r²SCAN+rVV10 run on InGaZnO₄ (amorphous), reaction Zn-O + H2 → Zn-H + H-O of one molecule with one Zn-O bond, at one 1.99 Å bond picked for a low product, with the attacked Zn bonded to 4 O, and the leaving O to 1 Ga, 1 Zn and 1 In at angles of 100° and 116° to the bond (remark: this method missed its lab check on reaction energies; a learned potential made the glass; other bonds change too; the search is unsure in glasses with a metal; reducing the cations instead may be far more favourable; includes a lasting rearrangement of the glass) finished: Gibbs free energy of reaction at 25 °C with each gas at 1 bar = 0.18 eV, Gibbs free energy of reaction at 400 °C with each gas at 1 bar = 0.65 eV, Gibbs free energy of reaction at 900 °C with each gas at 1 bar = 1.28 eV
ωB97M-V/SMD//B3LYP-D4 run on Si-O bond breaking by H₃PO₄(aq) in SiO₂ modeled as a Si(OH)₃-OSiH₃ cluster, with 6 extra explicit water molecules and 1 M etchant, via an associative route (remark: this method missed its lab check; in ωB97M-V/SMD it lies below a neighboring minimum, so is no barrier from that side) finished: Gibbs free energy of the second transition state (H transfer) relative to the separated reactants at 25 °C = 60.1 kJ/mol
DFT-r2SCAN run on 4H-SiC, nearest-neighbor B_C–O_C pair, 4H polytype, charge 0, Cs symmetry, atom: the defect's O, with 3 Si as neighbours finished: Einstein frequency along the stiffest axis (all other atoms fixed) = 526 cm-1, second-highest vibrational wavenumber from the single-atom partial Hessian (all other atoms frozen) = 471 cm-1, lowest vibrational wavenumber from the single-atom partial Hessian (all other atoms frozen) = 336 cm-1
harmonic transition-state theory on rev-vdW-DF2 run on reaction Ru(PhEt)(chd)* → Ru(PhEt)* + chd* on Ru(10-15) precovered with 5.9 NH per nm², 1.69 nm² cell, PhEt: ethylbenzene, chd: 1,3-cyclohexadiene (remark: this method missed its lab check on clean surfaces' barriers; the layer rearranges into a higher form than its reference, and a lower one may exist; the search may have missed a lower arrangement of the layer; no saddle, as the path falls straight to the products; may be too fast, as any rise to the separated fragments isn't counted) finished: log10 of the reactive sticking coefficient at 300 °C, neglecting site blocking by the layer = 0.0
r²SCAN ΔSCF run on amorphous In-Ga-Zn-O (In:Ga:Zn = 3:1:1), O atom (of those within 4 Å) whose 1s level changes most at an O vacancy (charge +2) (remark: not checked against measurements; a learned potential made the glass; without the cell's charged background, about 0.2 eV higher per unit of positive charge; some sites aren't minima in HSE06; some sites include a lasting rearrangement of the glass) finished: average O 1s binding energy shift of 34 sites with respect to the O average in the defect-free film = 0.51 eV, ΔBE(O 1s) relative to the O mean in the defect-free film (min of 34 sites) = -0.32 eV, highest O 1s core-level shift among 34 sites, relative to the mean O 1s binding energy of the defect-free film = 1.48 eV, ΔEB(O 1s) relative to the O average in the defect-free film (mean of the 5 sites coordinated to 2 In, 1 Ga and 1 Zn) = 0.69 eV, O 1s ⟨ΔEb⟩ over the 4 sites with bonds to 3 In (zero at the mean O binding energy of the film without defects) = 0.17 eV
PBEsol ΔSCF on r²SCAN geometries run on HfSiO₄ [I4₁/amd, tetragonal], nearest-neighbor P_Si–Ti_Hf pair, charge +1, atom: P with 4 O at 1.53 to 1.55 Å, part of the defect (remark: such values missed their lab check, which had only other elements) finished: P 2p XPS chemical shift vs. P on the Si site (q = +1) = -0.20 eV
PBEsol on r²SCAN geometries run on monoclinic HfO₂(001) sandwiched between Ti₃AlC(001) electrodes, Al on Ti's site (in the electrode's outer plane; nearest its centre are Al at 0.0 Å, O at 1.8 Å and C at 2.1 Å) in a stack (remark: atoms' shifts narrowly missed their lab check; one small model of the interface; the stack's own moments are left out) finished: mean initial-state Ti 2p core-electron binding energy shift (ΔCEBE) induced by the defect on 2 atoms lying 2.9 Å from its centre = 0.01 eV, initial-state Al 2p XPS shift produced by the defect at a single atomic site 3.0 Å from its center = -0.03 eV, initial-state Hf 4f XPS shift produced by the defect at a single atomic site 3.3 Å from its center = 0.02 eV, initial-state Hf 4f XPS shift produced by the defect at a single atomic site 3.4 Å from its center = 0.05 eV, initial-state O 1s XPS shift produced by the defect at a single atomic site 3.5 Å from its center = 0.04 eV, initial-state Ti 2p XPS shift produced by the defect at a single atomic site 3.8 Å from its center = -0.03 eV
r²SCAN molecular dynamics run on AlN(0001), with NH2 on three in four of the top Al atoms and NH3 on the rest, recoil ejection of NH3 from the surface, kick along the outward normal to the group NH3 as a whole, which has 1 N-Al bond to the surface and whose N lies 0.61 Å below the highest atom, 1.00 nm² cell at 0 K, one trajectory after a recoil of 2.618 eV (remark: may be off, as the trajectory didn't conserve energy well) finished: ΔE_pot(t = 154.3 fs) = 2.30 eV